Compound	Space group	Method	Result
monoclinic MnTa₂S₆	C2/m	r2SCAN+rVV10	NN Mn–S separation 2.28 Å; NN Ta–S separation 2.48 Å
tetragonal Ti₂Pt₂AlSb	I-42d	r²SCAN	NN Ti–Pt separation 2.55 Å; NN Pt–Al separation 2.59 Å; NN Pt–Sb separation 2.69 Å